Within r2SCAN+rVV10, the (100) facet of CaSnTe2 (space group I41/amd, No. 141) is found to have an IP of 4.4 eV.
A H_i center in ZrIBr2 (space group C2, No. 5) was studied in the study of a defect (r2SCAN+rVV10, against HSE06's band edges), where its E_form (mid-gap Fermi level, growth conditions favoring the defect) equals 0.43 eV.
Within r²SCAN, Li2ZnF4 (space group P4122) is found to have a formation enthalpy of -2.9 eV per atom.
CdP2O6N2H6 (space group P-3) was studied in r2SCAN+D4, where its K_0 equals 41 GPa.
Within r2SCAN+rVV10, PbCd2Te4 (space group I-42m, No. 121) is found to have a computed band gap of 0.0 eV.
Within r²SCAN, HfC3 (space group P-3, No. 147) is found to have a magnetization M of 0.0 μB per atom.
La6Cu5Sb8 (space group I-4, No. 82) was studied in GGA-PBEsol, where its modulus of rigidity (G) equals 46 GPa and its tensile modulus equals 114 GPa.
BaZn3(NH2)3F5 (space group P1, No. 1) was studied in HSE, where its computed band gap equals 4.8 eV.
PtSb2 (space group Pnnm) was studied in r2SCAN+rVV10, where its magnetization M equals 0.0 μB per atom.
Within r²SCAN, the (001) surface of ZrNi3P3 (space group I4/mmm) (no spin) is found to have a work function of 5.2 eV.
Within r2SCAN+U, Cu2Mo3O12 (space group R-3c) is found to have a formation enthalpy of -1.5 eV per atom.
Within r2SCANh, Sr2HgGe3(PO4)6 (space group C2/m, No. 12) is found to have a computed band gap of 3.8 eV.
Within r²SCAN, Ag2GaAl2C (space group P-3, No. 147) is found to have a formation enthalpy of 0.0 eV per atom.
TlAl7Cr7GeSb8O48 (space group Cmm2, No. 35) was studied in r2SCAN+U, where its formation enthalpy equals -2.2 eV per atom.
The (010) facet of InNHCl (space group Pmn21, No. 31) was studied in r2SCAN+rVV10, where its semilocal IP equals 6.94 eV and its semi-local DFT electron affinity (EA) equals 4.60 eV.
Within r²SCAN, a V_Ga^{0} center in Li4GaAl3O8 (space group C2, No. 5) (Ga-rich) is found to have a formation energy E_f of 10.3 eV.
Within r²SCAN, TiWAs4 (space group C2/m) is found to have an atomic volume of 17 Å³/atom.
The (001) facet of Sc6Rh8Pb3 (space group P4/mmm, No. 123) was studied in r²SCAN (remark: on (001), next to Pb), where its H2O dissociated-state energy with the fragments next to each other (r2SCAN meta-GGA) equals 1.19 eV.
ordered K0.5Na0.5S2 (space group I-42d, No. 122) was studied in HSE, where its computed band gap equals 3.1 eV.
The (001) surface of LaNiSi2 (space group Cmcm) (no spin) was studied in r²SCAN, where its work function equals 3.7 eV.
Within r²SCAN, the (100) facet of CaSi4O9 (space group C2/m, No. 12) is found to have an IP of 6.1 eV.
Within r²SCAN, Ni7RhAs7Se8S (space group P1, No. 1) is found to have a highest magnetic moment on any atom of 0.86 μB, a μ_0M of 0.00 T, a magnitude of the spin polarisation of the Fermi-level density of states of 0.00 % and an energy gain of the FM state over the most stable alternative spin configuration of -16 meV per magnetic atom.
Within r²SCAN, the (010) surface of BaSnO2 (space group P21/c) is found to have an IP of 3.6 eV.
OsCl3 (space group P63/mcm) was studied in r2SCAN+rVV10, where its computed band gap equals 0.0 eV.
Within r2SCAN+rVV10, the (02-21) facet of Tl3AsSe3 (thallium arsenic selenide) (space group R3m, No. 160) is found to have a surface energy per unit area of 0.3 J/m².
Within r2SCAN+rVV10, Cs2GaBTe5 (space group P-1) is found to have a K_0 of 15 GPa.
Mn4GeP (space group Pnma, No. 62) was studied in r²SCAN, where its formation enthalpy equals -0.4 eV per atom.
Within r2SCAN+rVV10, Bi7Se11 (space group R-3m, No. 166) is found to have a density ρ of 7.41 g/cm3, a cohesive energy of 3.03 eV per atom and a density of states at the Fermi energy of 0.224 per eV per atom.
ordered SnTe0.5S0.5 (space group P21/m, No. 11) was studied in HSE06 with spin-orbit coupling, where its computed band gap equals 0.8 eV.
Al23B50 (space group P-1, No. 2) was studied in r²SCAN, where its elongation ratio of the Wulff shape equals 1.05, its flatness of the Wulff construction equals 1.43, its Wulff area fraction of the main facet family equals 13 %, its mean surface energy of the equilibrium morphology equals 1.94 J/m², its energy of formation for a particle 5 nanometres in size equals 0.069 eV per atom and its sphericity of the Wulff shape equals 0.92.
Within r²SCAN, the (001) surface of BaTh2S4 (space group Cmcm) is found to have a surface energy per unit area of 0.6 J/m².
Within r²SCAN, the (0001) facet of Cd2Sn7Te10 (space group R3m, No. 160) is found to have a surface energy per unit area of 0.1 J/m².